Mn3WO6 (R-3), neutral W vacancy (site 2 of 2), 40-atom cell, from the pure elements by r2SCAN+rVV10 (remark: not the ground state) -> formation enthalpy 4.9 eV